First-principles data

At the transition-state theory on CCSD(T)//PBE0-D3(BJ) level, the gas-phase reaction InEt2(hmds) + H2O → InEt2(OH) + SiMe3(NHSiMe3) (hmds: bis(trimethylsilyl)amido) (remark: not checked against measurements; the saddle lies below the separated products; the reactants first form a complex; the barrier from the reactants' complex may be much higher) shows a log10 of the rate per molecule in s⁻¹ under 100 Pa of the co-reactant (200 °C) of 3.6, a log10 of the rate per molecule in s⁻¹ under 100 Pa of the co-reactant (300 °C) of 3.4 and a log10 of the rate per molecule in s⁻¹ under 100 Pa of the co-reactant (400 °C) of 3.2.

At the transition-state theory on CCSD(T)//PBE0-D3(BJ) level, the gas-phase reaction GaF3 + H2O → GaF2(OH) + HF (remark: not checked against measurements; the saddle lies below the separated products; the reactants first form a complex; the barrier from the reactants' complex may be much higher) shows a log10 of the rate per molecule in s⁻¹ under 100 Pa of the co-reactant (200 °C) of 6.1, a log10 of the rate per molecule in s⁻¹ under 100 Pa of the co-reactant (300 °C) of 5.9 and a log10 of the rate per molecule in s⁻¹ under 100 Pa of the co-reactant (400 °C) of 5.5.

According to transition-state theory on CCSD(T)//PBE0-D3(BJ), the gas-phase reaction As(NMe2)3 + H2O → As(NMe2)2(OH) + HNMe2 (remark: not checked against measurements; the barrier from the reactants' complex may be much higher) has a log10 of the rate per molecule in s⁻¹ under 100 Pa of the co-reactant (200 °C) of -6.6, a log10 of the rate per molecule in s⁻¹ under 100 Pa of the co-reactant (300 °C) of -5.0 and a log10 of the rate per molecule in s⁻¹ under 100 Pa of the co-reactant (400 °C) of -3.9.

According to transition-state theory on CCSD(T)//PBE0-D3(BJ), the gas-phase reaction InMe2(OiPr) + NH3 → InMe(NH2)(OiPr) + CH4 (remark: not checked against measurements; the barrier from the reactants' complex may be much higher) has a log10 of the rate per molecule in s⁻¹ under 100 Pa of the co-reactant (200 °C) of -8.3, a log10 of the rate per molecule in s⁻¹ under 100 Pa of the co-reactant (300 °C) of -6.5 and a log10 of the rate per molecule in s⁻¹ under 100 Pa of the co-reactant (400 °C) of -5.2.

At the transition-state theory on r²SCAN-D4//PBE0-D3(BJ) level, the gas-phase reaction Bi(OtBu)3 + NH3 → Bi(NH2)(OtBu)2 + tBuOH (remark: not checked against measurements; the barrier from the reactants' complex may be much higher) shows a log10 of the rate per molecule in s⁻¹ under 100 Pa of the co-reactant (200 °C) of -4.4, a log10 of the rate per molecule in s⁻¹ under 100 Pa of the co-reactant (300 °C) of -3.4 and a log10 of the rate per molecule in s⁻¹ under 100 Pa of the co-reactant (400 °C) of -2.6.

According to transition-state theory on PBE0-D3(BJ), the gas-phase reaction Ru(EtCp)(dmpd) + H2 → Ru(EtCp)H + Hdmpd (dmpd: 2,4-dimethylpentadienyl) (remark: not checked against measurements; the saddle lies below the separated products; oxidative addition wasn't searched) has a log10 of the rate per molecule in s⁻¹ under 100 Pa of the co-reactant (200 °C) of -17.4, a log10 of the rate per molecule in s⁻¹ under 100 Pa of the co-reactant (300 °C) of -12.3 and a log10 of the rate per molecule in s⁻¹ under 100 Pa of the co-reactant (400 °C) of -9.2.

At the transition-state theory on CCSD(T)//PBE0-D3(BJ) level, the gas-phase reaction Hf(NMe2)4 + H2O → Hf(NMe2)3(OH) + HNMe2 (remark: not checked against measurements; the reactants first form a complex; the barrier from the reactants' complex may be much higher) shows a log10 of the rate per molecule in s⁻¹ under 100 Pa of the co-reactant (200 °C) of 4.4, a log10 of the rate per molecule in s⁻¹ under 100 Pa of the co-reactant (300 °C) of 4.0 and a log10 of the rate per molecule in s⁻¹ under 100 Pa of the co-reactant (400 °C) of 3.7.

At the transition-state theory on CCSD(T)//PBE0-D3(BJ) level, the gas-phase reaction HfCp2Cl2 + NH3 → HfCpCl2(NH2) + CpH (remark: not checked against measurements; the barrier from the reactants' complex may be much higher) shows a log10 of the rate per molecule in s⁻¹ under 100 Pa of the co-reactant (200 °C) of -12.4, a log10 of the rate per molecule in s⁻¹ under 100 Pa of the co-reactant (300 °C) of -9.8 and a log10 of the rate per molecule in s⁻¹ under 100 Pa of the co-reactant (400 °C) of -7.9.

According to transition-state theory on ωB97M(2)//PBE0-D3(BJ), the gas-phase reaction Mo(MeCp)(CO)2(NO) + H2 → MoH(CO)2(NO) + MeCpH (remark: not checked against measurements; the saddle lies below the separated products; oxidative addition wasn't searched) has a log10 of the rate per molecule in s⁻¹ under 100 Pa of the co-reactant (200 °C) of -26.1, a log10 of the rate per molecule in s⁻¹ under 100 Pa of the co-reactant (300 °C) of -19.7 and a log10 of the rate per molecule in s⁻¹ under 100 Pa of the co-reactant (400 °C) of -15.2.

According to transition-state theory on PBE0-D3(BJ), the gas-phase reaction Sn(iPr)(NMe2)3 + HF → Sn(iPr)F(NMe2)2 + HNMe2 (remark: not checked against measurements; the reactants first form a complex; the barrier from the reactants' complex may be much higher; at the collision or kT/h limit) has a log10 of the rate per molecule in s⁻¹ under 100 Pa of the co-reactant (400 °C) of 6.9.

According to transition-state theory on r²SCAN-D4//PBE0-D3(BJ), the gas-phase reaction SiPh(OMe)3 + H2O → SiPh(OH)(OMe)2 + MeOH (remark: not checked against measurements; the barrier from the reactants' complex may be much higher) has a log10 of the rate per molecule in s⁻¹ under 100 Pa of the co-reactant (200 °C) of -8.3, a log10 of the rate per molecule in s⁻¹ under 100 Pa of the co-reactant (300 °C) of -6.6 and a log10 of the rate per molecule in s⁻¹ under 100 Pa of the co-reactant (400 °C) of -5.4.

According to transition-state theory on ωB97M(2)//PBE0-D3(BJ), the gas-phase reaction InI3 + H2S → InI2(SH) + HI (remark: not checked against measurements; the saddle lies below the separated products; the barrier from the reactants' complex may be much higher) has a log10 of the rate per molecule in s⁻¹ under 100 Pa of the co-reactant (200 °C) of -1.6, a log10 of the rate per molecule in s⁻¹ under 100 Pa of the co-reactant (300 °C) of -0.8 and a log10 of the rate per molecule in s⁻¹ under 100 Pa of the co-reactant (400 °C) of -0.3.

At the transition-state theory on PBE0-D3(BJ)//ωB97M-V level, the gas-phase reaction Y(OMe)3 + NH3 → Y(NH2)(OMe)2 + MeOH (remark: not checked against measurements; the saddle lies below the separated products; the reactants first form a complex; the barrier from the reactants' complex may be much higher) shows a log10 of the rate per molecule in s⁻¹ under 100 Pa of the co-reactant (200 °C) of -1.7, a log10 of the rate per molecule in s⁻¹ under 100 Pa of the co-reactant (300 °C) of -0.2 and a log10 of the rate per molecule in s⁻¹ under 100 Pa of the co-reactant (400 °C) of 0.9.

According to transition-state theory on r²SCAN-D4//PBE0-D3(BJ), the gas-phase reaction SiMe(OMe)3 + H2O → SiMe(OH)(OMe)2 + MeOH (remark: not checked against measurements; the barrier from the reactants' complex may be much higher) has a log10 of the rate per molecule in s⁻¹ under 100 Pa of the co-reactant (200 °C) of -8.3, a log10 of the rate per molecule in s⁻¹ under 100 Pa of the co-reactant (300 °C) of -6.6 and a log10 of the rate per molecule in s⁻¹ under 100 Pa of the co-reactant (400 °C) of -5.4.

At the transition-state theory on PBE0-D3(BJ) level, the gas-phase reaction Al(NMe2)3 + NH3 → Al(NH2)(NMe2)2 + HNMe2 (remark: not checked against measurements; the saddle lies below the separated products; the reactants first form a complex; the barrier from the reactants' complex may be much higher) shows a log10 of the rate per molecule in s⁻¹ under 100 Pa of the co-reactant (200 °C) of 6.7, a log10 of the rate per molecule in s⁻¹ under 100 Pa of the co-reactant (300 °C) of 6.1 and a log10 of the rate per molecule in s⁻¹ under 100 Pa of the co-reactant (400 °C) of 5.6.

According to transition-state theory on r²SCAN-D4//PBE0-D3(BJ), the gas-phase reaction Mo(NtBu)2(StBu)2 + SiH4 → Mo(NtBu)2H(StBu) + SiH3(StBu) (remark: not checked against measurements) has a log10 of the rate per molecule in s⁻¹ under 100 Pa of the co-reactant (200 °C) of -7.9, a log10 of the rate per molecule in s⁻¹ under 100 Pa of the co-reactant (300 °C) of -6.2 and a log10 of the rate per molecule in s⁻¹ under 100 Pa of the co-reactant (400 °C) of -4.9.

At the transition-state theory on ωB97M(2)//PBE0-D3(BJ) level, the gas-phase reaction PEt3 + H2O → PEt2(OH) + C2H6 (remark: not checked against measurements; the barrier from the reactants' complex may be much higher) shows a log10 of the rate per molecule in s⁻¹ under 100 Pa of the co-reactant (200 °C) of -31.8, a log10 of the rate per molecule in s⁻¹ under 100 Pa of the co-reactant (300 °C) of -25.8 and a log10 of the rate per molecule in s⁻¹ under 100 Pa of the co-reactant (400 °C) of -21.5.

At the transition-state theory on PBE0-D3(BJ) level, the gas-phase reaction VO(OiPr)3 + H2O → VO(OH)(OiPr)2 + iPrOH (remark: not checked against measurements; the barrier from the reactants' complex may be much higher) shows a log10 of the rate per molecule in s⁻¹ under 100 Pa of the co-reactant (200 °C) of -2.5, a log10 of the rate per molecule in s⁻¹ under 100 Pa of the co-reactant (300 °C) of -1.6 and a log10 of the rate per molecule in s⁻¹ under 100 Pa of the co-reactant (400 °C) of -0.9.

According to transition-state theory on r²SCAN-D4//PBE0-D3(BJ), the gas-phase reaction Sn(OtBu)4 + H2O → Sn(OH)(OtBu)3 + tBuOH (remark: not checked against measurements; the saddle lies below the separated products; the barrier from the reactants' complex may be much higher) has a log10 of the rate per molecule in s⁻¹ under 100 Pa of the co-reactant (200 °C) of 2.3, a log10 of the rate per molecule in s⁻¹ under 100 Pa of the co-reactant (300 °C) of 2.3 and a log10 of the rate per molecule in s⁻¹ under 100 Pa of the co-reactant (400 °C) of 2.3.

According to transition-state theory on PBE0-D3(BJ), the gas-phase reaction ScCp3 + HF → ScCp2F + CpH (remark: not checked against measurements; the reactants first form a complex; the barrier from the reactants' complex may be much higher; at the collision or kT/h limit) has a log10 of the rate per molecule in s⁻¹ under 100 Pa of the co-reactant (400 °C) of 6.9.

At the transition-state theory on ωB97M(2)//PBE0-D3(BJ) level, the gas-phase reaction Sb(NEt2)3 + NH3 → Sb(NH2)(NEt2)2 + HNEt2 (remark: not checked against measurements; the barrier from the reactants' complex may be much higher) shows a log10 of the rate per molecule in s⁻¹ under 100 Pa of the co-reactant (200 °C) of -7.5, a log10 of the rate per molecule in s⁻¹ under 100 Pa of the co-reactant (300 °C) of -5.8 and a log10 of the rate per molecule in s⁻¹ under 100 Pa of the co-reactant (400 °C) of -4.6.

At the transition-state theory on PBE0-D3(BJ) level, the gas-phase reaction Si3H8 + NH3 → SiH(SiH3)2(NH2) + H2 (remark: not checked against measurements; the barrier from the reactants' complex may be much higher) shows a log10 of the rate per molecule in s⁻¹ under 100 Pa of the co-reactant (200 °C) of -13.3, a log10 of the rate per molecule in s⁻¹ under 100 Pa of the co-reactant (300 °C) of -10.5 and a log10 of the rate per molecule in s⁻¹ under 100 Pa of the co-reactant (400 °C) of -8.6.

At the transition-state theory on PBE0-D3(BJ) level, the gas-phase reaction La(OtBu)3 + NH3 → La(NH2)(OtBu)2 + tBuOH (remark: not checked against measurements; the saddle lies below the separated products; the reactants first form a complex; the barrier from the reactants' complex may be much higher) shows a log10 of the rate per molecule in s⁻¹ under 100 Pa of the co-reactant (200 °C) of -0.4, a log10 of the rate per molecule in s⁻¹ under 100 Pa of the co-reactant (300 °C) of 1.4 and a log10 of the rate per molecule in s⁻¹ under 100 Pa of the co-reactant (400 °C) of 2.7.

According to transition-state theory on ωB97M(2)//PBE0-D3(BJ), the gas-phase reaction Sb(OEt)3 + HF → SbF(OEt)2 + EtOH (remark: not checked against measurements; the reactants first form a complex; the barrier from the reactants' complex may be much higher) has a log10 of the rate per molecule in s⁻¹ under 100 Pa of the co-reactant (200 °C) of 3.1, a log10 of the rate per molecule in s⁻¹ under 100 Pa of the co-reactant (300 °C) of 2.9 and a log10 of the rate per molecule in s⁻¹ under 100 Pa of the co-reactant (400 °C) of 2.8.

At the transition-state theory on r²SCAN-D4//PBE0-D3(BJ) level, the gas-phase reaction Si5H12 + H2O → Si(SiH3)3(OH) + SiH4 (remark: not checked against measurements; the barrier from the reactants' complex may be much higher) shows a log10 of the rate per molecule in s⁻¹ under 100 Pa of the co-reactant (200 °C) of -15.0, a log10 of the rate per molecule in s⁻¹ under 100 Pa of the co-reactant (300 °C) of -11.7 and a log10 of the rate per molecule in s⁻¹ under 100 Pa of the co-reactant (400 °C) of -9.3.

At the transition-state theory on r²SCAN-D4//PBE0-D3(BJ) level, the gas-phase reaction Zr(OEt)4 + HF → ZrF(OEt)3 + EtOH (remark: not checked against measurements; the saddle lies below the separated products; the reactants first form a complex; the barrier from the reactants' complex may be much higher) shows a log10 of the rate per molecule in s⁻¹ under 100 Pa of the co-reactant (400 °C) of 6.6.

At the transition-state theory on ωB97M-V//PBE0-D3(BJ) level, the gas-phase reaction InH3 + H2O → InH2(OH) + H2 (remark: not checked against measurements; the barrier from the reactants' complex may be much higher) shows a log10 of the rate per molecule in s⁻¹ under 100 Pa of the co-reactant (200 °C) of -2.2, a log10 of the rate per molecule in s⁻¹ under 100 Pa of the co-reactant (300 °C) of -1.1 and a log10 of the rate per molecule in s⁻¹ under 100 Pa of the co-reactant (400 °C) of -0.4.

According to transition-state theory on r²SCAN-D4//ωB97M-V, the gas-phase reaction AlBr3 + H2S → AlBr2(SH) + HBr (remark: not checked against measurements; the saddle lies below the separated products; the barrier from the reactants' complex may be much higher) has a log10 of the rate per molecule in s⁻¹ under 100 Pa of the co-reactant (200 °C) of 2.6, a log10 of the rate per molecule in s⁻¹ under 100 Pa of the co-reactant (300 °C) of 2.6 and a log10 of the rate per molecule in s⁻¹ under 100 Pa of the co-reactant (400 °C) of 2.7.

According to transition-state theory on CCSD(T)//PBE0-D3(BJ), the gas-phase reaction Hf(MeCp)2Me(OMe) + HF → Hf(MeCp)2F(OMe) + CH4 (remark: not checked against measurements; the barrier from the reactants' complex may be much higher) has a log10 of the rate per molecule in s⁻¹ under 100 Pa of the co-reactant (200 °C) of 0.3, a log10 of the rate per molecule in s⁻¹ under 100 Pa of the co-reactant (300 °C) of 0.7 and a log10 of the rate per molecule in s⁻¹ under 100 Pa of the co-reactant (400 °C) of 0.9.

At the transition-state theory on ωB97M-V//PBE0-D3(BJ) level, the gas-phase reaction In(OMe)3 + H2S → In(OMe)2(SH) + MeOH (remark: not checked against measurements; the reactants first form a complex; the barrier from the reactants' complex may be much higher; at the collision or kT/h limit) shows a log10 of the rate per molecule in s⁻¹ under 100 Pa of the co-reactant (200 °C) of 6.8.

At the transition-state theory on ωB97M(2)//PBE0-D3(BJ) level, the gas-phase reaction SiH2Me2 + H2O → SiH2Me(OH) + CH4 (remark: not checked against measurements; the barrier from the reactants' complex may be much higher) shows a log10 of the rate per molecule in s⁻¹ under 100 Pa of the co-reactant (200 °C) of -18.8, a log10 of the rate per molecule in s⁻¹ under 100 Pa of the co-reactant (300 °C) of -15.0 and a log10 of the rate per molecule in s⁻¹ under 100 Pa of the co-reactant (400 °C) of -12.4.

At the transition-state theory on r²SCAN-D4//PBE0-D3(BJ) level, the gas-phase reaction GeH4 + H2S → GeH3(SH) + H2 (remark: not checked against measurements; the barrier from the reactants' complex may be much higher) shows a log10 of the rate per molecule in s⁻¹ under 100 Pa of the co-reactant (200 °C) of -18.2, a log10 of the rate per molecule in s⁻¹ under 100 Pa of the co-reactant (300 °C) of -14.2 and a log10 of the rate per molecule in s⁻¹ under 100 Pa of the co-reactant (400 °C) of -11.4.